According to LAK, a neutral Sn-on-Ge antisite in SnGeSi6 (P-42m) (32-atom cell, from the pure elements) (remark: doubtful: it includes the strain energy of another functional's geometry) has a defect formation enthalpy ΔH_f of 0.63 eV.